Computed values

Formula; Symmetry; System; Functional; Remark; Result
Li₆V₂OF₁₁; P1; -; r2SCAN+U shifted to the HSE06 gap; -; reciprocal dispersive power 6.0
Co3PdPt4; Cmmm; -; r2SCAN with spin–orbit coupling; -; "magnetocrystalline anisotropy coefficient 4.95 MJ/m³; magnetic anisotropy ΔE 1.1 meV per magnetic atom; magnetocrystalline anisotropy field μ₀H_A 15 T; magnetic hardness parameter 2.92; theoretical limit of the magnetic energy product (BH)_max 145 kJ/m³"
K2PrNpO6; Fm-3m; -; r2SCAN; 4f levels left out; formation energy per atom including spin-orbit coupling -2.825 eV atom⁻¹
Sm3Rh2; R-3; -; r2SCAN; -; formation energy relative to the convex hull 5 meV per atom
Rh(111)/LiTaO₃(112̄0) (lithium niobate type) interface; -; -; r2SCAN+rVV10; this method failed a lab check: a work of adhesion's change between two substrates; "work of interfacial separation per unit area 1.19 J/m2; work of adhesion Wad (at most 2γ_metal) 1.19 J/m2; Young–Dupré contact angle 124 °"
HgCd₂O₃; Imm2; hole transport; HSE06 with spin–orbit coupling; -; "highest power factor normalised by the relaxation time at 300 K 16 ×10¹⁰ W/(m K² s); highest power factor normalised by the relaxation time at 600 K 44 ×10¹⁰ W/(m K² s); highest power factor normalised by the relaxation time at 900 K 67 ×10¹⁰ W/(m K² s)"
Cu₂ZnIn₂S₅; Cm; -; GW (G0W0@r2SCAN); -; calculated Eg 1.09 eV
Pbca PdS2(001) on Pm-3m CsPbCl3(100); -; -; r2SCAN+rVV10 with HSE06 band edges; this method missed its lab check; conduction band offset Ec(PdS₂) − Ec(CsPbCl₃) -1.02 eV
Ir₂NiGa; P4/mmm; -; r2SCAN; -; "electric field gradient Vzz at Ir -2.33 ×10²¹ V/m²; EFG asymmetry parameter η at the Ir site 0.24; abs(CQ) for Ir 45.9 MHz; highest nuclear quadrupole resonance frequency of iridium 23.2 MHz"
MgGeAs₂(101)/AgGaSe₂(101) heterointerface, coincidence cell 2; -; -; r2SCAN+rVV10; this method missed its lab check; valence band offset Ev(MgGeAs₂) − Ev(AgGaSe₂) 0.20 eV
I41/amd YSi2(001) on P-43m Cu3VSe4(100); -; -; r2SCAN+rVV10; this method failed a lab check: work of separation; interface separation energy 0.92 J/m2
Ag₃VCl₂F₆; C2/m; -; r2SCAN shifted to the HSE06 gap; -; optical constant n at 589 nm 1.19
RhPd₈Cu₂; C2/m; -; r2SCAN with spin–orbit coupling; -; "magnetocrystalline anisotropy coefficient 0.20 MJ/m³; magnetic anisotropy ΔE 0.19 meV per magnetic atom; magnetocrystalline anisotropy field μ₀H_A 2.2 T; magnetic hardness parameter 2.24; theoretical limit of the magnetic energy product (BH)_max 10 kJ/m³"
Ge₅Si₁₁; P1; -; r2SCAN; -; polaron-renormalized hole effective mass 0.27 m_e
Ba₃Sr₃Ag₂In; P6̄2m; -; r2SCAN; -; "abs(CQ) for Sr 13.2 MHz; highest nuclear quadrupole resonance frequency of strontium 2.17 MHz; electric field gradient Vzz at Ag -0.88 ×10²¹ V/m²; EFG asymmetry parameter η at the Ag site 0.00; electric field gradient Vzz at In -8.32 ×10²¹ V/m²; EFG asymmetry parameter η at the In site 0.00"
haydeeite (Cu₃Mg(OH)₆Cl₂); -; at T = 300 K; r2SCAN+rVV10; -; heat-capacity-weighted anharmonic linewidth (% of frequency) 1.6
Al₂WO₆; P4₂/mnm; -; r2SCAN with spin–orbit coupling; -; thermopower S (undoped, T = 900 K) -190 μV/K
Cs₂VTeSe₂; C2/m; -; r2SCAN; -; mean spins by Hirshfeld partitioning (V) 0.57 μB
Zr₂CrPt; P4/mmm; -; r2SCAN with spin–orbit coupling; -; "magnetocrystalline anisotropy coefficient 0.16 MJ/m³; magnetic anisotropy ΔE 0.071 meV per magnetic atom"
Ba2SnS3F2; Pnma; holes; r2SCAN with spin–orbit coupling; -; "highest power factor normalised by the relaxation time at 300 K 9.1 ×10¹⁰ W/(m K² s); highest power factor normalised by the relaxation time at 600 K 18 ×10¹⁰ W/(m K² s); highest power factor normalised by the relaxation time at 900 K 23 ×10¹⁰ W/(m K² s)"
hexagonal antiperovskite Ba₃SbN; -; barium-site chromium, under the most favorable growth conditions for the defect; r2SCAN+rVV10 with HSE06 band edges; further charges may be stable; formation energy ΔEf with the Fermi level at the center of the bandgap 1.92 eV
HfGe₂O₆; C2/c; germanium-site antimony, under the most favorable growth conditions for the defect; r2SCAN with HSE06 band edges; -; formation energy ΔEf with the Fermi level at the center of the bandgap 1.07 eV
In₂O₃; Pnma; -; HSE06 with spin–orbit coupling; -; undoped thermopower S at 900 K with relaxation time inversely proportional to the DOS -855 μV/K
Fe₂Ni₆Pt; C2/m; -; r2SCAN with spin–orbit coupling; -; "orbital moment μL of Fe for b-axis magnetisation 0.059 μB; orbital moment μL of Pt for b-axis magnetisation 0.109 μB; local orbital moment on Fe with [0.46 0 1] as the spin quantisation axis 0.057 μB; local orbital moment on Pt with [0.46 0 1] as the spin quantisation axis 0.117 μB"